LAK + Boltzmann transport with a constant mean free path predicts that Sc4Ru7Ge6 (Im-3m) (cell and coordinates from the r²SCAN meta-GGA) (remark: the same calculation in r2SCAN missed its lab check; the mean Hall coefficient's sign depends on the scattering that is assumed) has a weak-field ordinary Hall coefficient at 295 K of 1.29 ×10⁻¹⁰ m³/C.

rev-vdW-DF2 predicts that the reaction CH3CH2C(O)CHCCHCHCH* + O* → CH3CHC(O)CHCCHCHCH* + OH* on Ru(0001) (remark: this method missed its lab check; the barrier may be too low, as DFT didn't follow the whole path) has an E_act vs. separately adsorbed reactants of 1.11 eV.

r2SCAN gives an O atom (bonded to 1 Ga and 3 Zn; 3.60 Å from the defect) at interstitial H (charge -1; as a hydroxyl; nearest metals Zn at 2.4 Å, Zn at 2.5 Å, Ga at 2.5 Å, Ga at 2.8 Å and In at 3.2 Å) in amorphous indium gallium zinc oxide with an atomic ratio of In:Ga:Zn = 1:1:4 (remark: not checked against measurements; a learned potential made the glass; it may ionize in a larger cell; metals trap two of the electrons, and in HSE06 such forms are almost never as stable as charge +1; includes a lasting rearrangement of the glass; without the cell's charged background, about 0.2 eV higher per unit of positive charge; with the core hole its sign may differ) an initial-state O 1s binding energy relative to the average for oxygen in the defect-free film of 0.16 eV and a defect-induced initial-state shift in the O 1s binding energy of the same atom of -0.11 eV.

r²SCAN+rVV10 gives rs-GaN doped with 8.33 cation% Zn and 8.33 anion% O (zero pressure, one Ga44Zn4N44O4 SQS) a volume/cation of 18.78 Å^3.

r²SCAN+rVV10 predicts that a Cl atom (bonded to 3 Mo of the surface; one of 3 alike) of the adsorbed product of the step MoCl3* → MoCl2* + Cl* (earlier: MoCl5 dissociates at its bond to Cl, then the fragment gives Cl to the face) on bare Mo(110) (coverage 0.89 per nm²) (remark: the product may have lower forms) has a minimum adsorbate–substrate bond length d(Cl–Mo) of 2.50 angstrom, a distance from Cl to the farthest surface Mo atom bonded to it of 2.58 angstrom and a height h above the top non-H atom of the adsorbate-free slab of 1.9 angstrom.

r2SCAN predicts that a Ge vacancy defect in α-quartz GeO2 (P3121) (charge -2, atom: O with 2 Ge at 1.75 to 1.91 Å, part of the defect) has a QTAIM atomic charge of O in the ground state of -1.23 e and a Bader charge difference Δq of O (defective minus pristine crystal) of 0.03 e.

ωB97M-V/SMD//B3LYP-D4 predicts that the aqueous cleavage of the Si-Br bond of Si(SiH3)3-Br (a cluster model of silicon after a halogen's etch) by F⁻ (3 further explicit waters, etchant at 1 mol/L, associative path) (remark: this method missed its lab check; the change with temperature is unreliable; rough, as its top isn't a saddle) has an activation free energy at 80 °C (largest rise from the reactants or any earlier minimum) of 60.4 kJ mol⁻¹ and a log10(k_Eyring/s⁻¹) per bond at 80 °C with 1 mol/L etchant of 3.9.

HSE06-D3(BJ)//r²SCAN+rVV10 gives the etch step (*N)2(*NH)Si(SH) + HF(g) → (*N)2SiF(SH) + *NH2 (HF breaking the Si-N back bond (to *NH)) on β-Si3N4(0001) (NH2: 6.0 nm⁻², NH: 6.0 nm⁻²) (cell area 1.50 nm²) (remark: not checked against measurements; other bonds change too) a reaction energy at the most favourable site found (product relative to separated reactants) of 1.34 eV.

scalar-relativistic CCSD(T) predicts that an isolated neutral Cu–Zr atom pair (head-on impact, CM-frame energies, lowest electronic state obtained) (remark: not checked against measurements) has a minimum internuclear distance at a collision energy of 300 eV of 0.808 angstrom, a minimum internuclear distance at a collision energy of 1000 eV of 0.604 angstrom and a minimum internuclear distance at a collision energy of 3000 eV of 0.4231 angstrom.

r2SCAN gives W (Im-3m) (under (112)[11-1] shear, all other stress components relaxed) an elastic strain energy per atom at a shear strain of 21% of 290.1 meV per atom, an elastic strain energy per atom at a shear strain of 24.5% of 370.8 meV per atom and an elastic strain energy per atom at a shear strain of 28% of 457.8 meV per atom.

LC-ωPBE-D3(BJ)/SMD//B3LYP-D4 predicts that the aqueous cleavage of the Ti-N bond of Ti(OH)3-NHTi(OH)3 (a cluster model of the oxidised surface of a nitride of Ti) by NH2OH (by its O) (3 further explicit waters, etchant at 1 mol/L, a path on which the metal first binds the new group) (remark: this method missed its lab check; rough, as its top isn't a saddle; the metal has fewer neighbors than in many solids, so may react far more easily than its film; the metal may hold too few waters; ωB97M-V's barriers on metals are below measured ones; forms with a further bridge, which can be much lower, were left out) has an activation free energy at 25 °C (largest rise from the reactants or any earlier minimum) of 34.0 kJ mol⁻¹ and a log10(k_Eyring/s⁻¹) per bond at 25 °C with 1 mol/L etchant of 6.8.

CCSD(T)//ωB97X-D3(BJ) gives the gas-phase dissociative electron attachment e⁻ + LuMe3 → LuMe2 + CH3⁻ (remark: not checked against measurements) a thermodynamic threshold (T = 0 K) of 2.74 eV.

ωB97M-V//ωB97X-D3(BJ) gives gaseous MnBr(CO) (name: bromo(carbonyl)manganese) (remark: not checked against measurements; spin-contaminated; the ion may have a lower form) an AEA of 1.15 eV and an anion VDE of 1.49 eV.

PBEsol ΔSCF on r²SCAN+rVV10 geometries gives an F atom (bonded to Si, and to In of the surface) of intact adsorbed SiF4 on clean amorphous InGaZnO4 (surface concentration Γ = 0.86 nm⁻²) (remark: not checked against measurements; one small patch, and a learned potential made the glass) a F 1s binding energy minus that of F bonded to Si in gaseous SiF4 of -3.25 eV.

HSE06 gives the Mo interstitial in Si a d_min(Mo–Si), q = +1 of 2.40 angstrom and a d_min(Mo–Si), q = 0 of 2.40 angstrom.

harmonic transition-state theory on RPBE//rev-vdW-DF2 predicts that Al(N(CH3)2)3Cl* → Al(N(CH3)2)3* + Cl* on the Al/Rh-terminated RhAl(110) surface has a log10 of the forward rate constant in s⁻¹ at 200 °C of 7.4, a log10 of the forward rate constant in s⁻¹ at 300 °C of 8.5, a log10 of the forward rate constant in s⁻¹ at 400 °C of 9.4 and a log10(k_rev/s⁻¹) at 300 °C, per site at unit coverages of 0.8.

r²SCAN+rVV10 predicts that MgCp2 adsorbed on bare NiAl(110) (associative (non-dissociative) adsorption at 1.08 nm⁻²) (remark: partly dissociated, with a bond stretched by over 18%) has an adsorbate net charge from Bader analysis of 0.24 e and a work function change upon adsorption of -0.57 eV.

HSE06 on r²SCAN+rVV10 geometries gives layered hexagonal GaN alloyed with Sc (41.7% of the cation sublattice), flat layers imposed (film constrained in plane to the (0001) net of the wurtzite phase, equibiaxial strain -1%, alloy modeled by one Ga28Sc20N48 SQS) (remark: this method missed its lab check) a computed E_gap (counting any defect levels) of 3.13 eV.

HSE06 gives V_N defect in the interface region of Si3N4 on Si(001) (at a depth of 2.4 Å in amorphous Si3N4 from interface 1, 3-fold coordinated by Si) (remark: one site in one model; this method missed its lab check) an isotropic 29Si hyperfine parameter at the most spin-polarized atom in charge state 0 of -597.9 MHz.

rev-vdW-DF2 predicts that the reaction CH2NH* → CHNH* + H* on Si/Ti-terminated Ti5Si3(0001) (remark: not checked against measurements; the program warned about an electronic state) has an energy change of the surface reaction, each species adsorbed on its own of -1.54 eV.

PBEsol predicts that Mn substituting for Ru at the Σ3 (111)[1-10] symmetric tilt grain boundary in RuAl with the CsCl structure (areal solute density 1/0.62 nm⁻²) (remark: not checked against measurements) has an impurity segregation energy at the most favourable site with respect to a substitutional lattice site in bulk RuAl (negative = exothermic) of -0.32 eV.

r²SCAN+rVV10//rev-vdW-DF2 gives CHCO* dissociation into CH* and CO* on Rh(111) (remark: the same calculation in rev-vdW-DF2 missed its lab check; the slab's lower magnetic state isn't used) a reaction barrier measured from the adsorbed reactant of 0.20 eV.

r2SCAN gives Mo incorporated on the Ca sublattice in CaF2 (Fm-3m) (remark: this charge state isn't settled) a d_min(Mo–F), q = +4 of 1.90 angstrom, an off-center distance of the Mo dopant, charge state +4 of 0.04 angstrom, a d_min(Mo–F), q = +3 of 1.98 angstrom, an off-center distance of the Mo dopant, charge state +3 of 0.03 angstrom, a d_min(Mo–F), q = +2 of 2.10 angstrom and an off-center distance of the Mo dopant, charge state +2 of 0.00 angstrom.

transition-state theory on RPBE//r²SCAN+rVV10 predicts that the reaction CH3* + H* → CH4(g) (recombinative desorption) at two neighbouring top atoms (In-CH3 and Ga-H) on GaN(0001) surface with spectator H adatoms away from the reaction site (H coverage of 3/4 monolayer, surface supercell of 1.05 nm²) (remark: r2SCAN+rVV10 missed its lab check on barriers) has a log k (base 10, s⁻¹), 700 °C of 0.4, a log k (base 10, s⁻¹), 900 °C of 2.6 and a log k (base 10, s⁻¹), 1100 °C of 4.1.

r²SCAN+rVV10 predicts that wurtzite AlN with Gd on 8.33% of the cation sites (stress-free, one quasi-random Al44Gd4N48 cell, single domain) (remark: not checked against measurements) has an elastic constant C11 of 354 GPa, an elastic constant C12 of 140 GPa, an elastic constant C13 of 114 GPa, an elastic constant C33 of 334 GPa and an elastic constant C44 of 107 GPa.

rev-vdW-DF2 predicts that an ordered monolayer of the phosphonic acid C10H6F17O3P (R-PO(OH)2 → RPO3H* + ½ H2, R = 1H,1H,2H,2H-perfluorodecyl) on bare Cu(100) (3.16 molecules per nm², 1 per cell) has a total number of gauche linkages in the tails of 0 per cell, an average number of bonds to the surface of 3 per molecule and an average O–Cu bond length (molecule–surface) of 2.11 angstrom.

PBEsol on rescaled r²SCAN geometries predicts that a freestanding 1.81 nm (110) film of MoSi2 (I4/mmm) (8 layers of atoms, upper face decorated with ordered hydrogen adatoms (5.6 nm⁻²), J ∥ [1-10], T = 300 K) (remark: not checked against measurements) has a ballistic-limit G/W (chemical potential shift Δμ = -0.2 eV) of 7.97 G₀/nm, a ballistic-limit G/W (chemical potential shift Δμ = -0.1 eV) of 5.85 G₀/nm, a ballistic-limit G/W (chemical potential shift Δμ = +0.1 eV) of 7.21 G₀/nm and a ballistic-limit G/W (chemical potential shift Δμ = +0.2 eV) of 7.99 G₀/nm.

PBEsol predicts that the Li interstitial in GaN (in the most stable geometry along its diffusion pathway) (remark: not checked against measurements) has a relaxation volume at charge +1, Fermi level at the top of the valence band of 5.4 Å^3 and a relaxation volume (charge state +1, electron reservoir at the CBM) of 11.0 Å^3.

LDA gives bilayer WSe2 on monolayer MoSe2 with the stacking sequence AbA/BaB/AbA (stacking listed bottom to top, anions in uppercase, layers strained to a common in-plane lattice constant) (remark: not checked against measurements) a valence-band maximum (VBM) vs. vacuum above the slab of -5.130 eV and an E_CBM − E_vac (top side) of -4.142 eV.

r²SCAN + a Boltzmann size-effect model gives YNi4Si (Cmmm) (top surface (011), transport within that plane at right angles to [100], monocrystalline, completely diffuse boundary scattering, cell chosen with a < b) (remark: not checked against measurements; its bulk resistivity comes from a calculation that missed its lab check) a ρ(295 K) of a square wire, w = h = 5 nm of 33.1 μΩ cm, a ρ(295 K) of a square wire, w = h = 10 nm of 22.6 μΩ cm and a ρ(295 K) of a square wire, w = h = 20 nm of 17.3 μΩ cm.

r2SCAN predicts that interstitial H (charge 0; as H on metal; nearest metals Zn at 1.7 Å, In at 2.5 Å, Ga at 2.6 Å, In at 2.7 Å and In at 2.7 Å) in amorphous In-Ga-Zn oxide (In:Ga:Zn = 2:1:1) (remark: not checked against measurements; a learned potential made the glass; this form is never the stable one in HSE06) has an rms EPR linewidth ΔB_rms (whole pattern, In, Ga and H hyperfine structure) of 20.3 mT, an rms EPR linewidth ΔB_rms (whole pattern, In, Ga and H hyperfine structure, top-contributing nucleus left out) of 13.7 mT and a spin participation ratio (as a fraction of a cell of about 170 atoms) of 0.037.

r²SCAN+rVV10 predicts that Pca2_1 Hf0.5Zr0.5O2:(La,Al) with 6.25% La and 6.25% Al on the cation sublattice and 3.12% charge-compensating V_O on the O sublattice (zero pressure, one Hf14Zr14La2Al2O62 SQS) (remark: the polar phase is strongly distorted) has an average low-frequency dielectric constant at constant strain of 29.2, an εa at fixed strain (static, long axis) of 20.6, a b-axis static k value at fixed strain of 27.1 and an εcc(0) at fixed strain, c being the polar axis of 39.8.